With LAK, we obtain for Co2Li9Sr (No. 191) a density of states within about 0.4 eV of the Fermi level of 0.405 states/eV per atom, a spin polarisation near the Fermi level of -36.27 % and a largest spin moment on one atom of 1.972 μB. With PBE, we obtain for Ru3TiO8 (No. 10) a density of states within about 0.4 eV of the Fermi level of 0.610 states/eV per atom.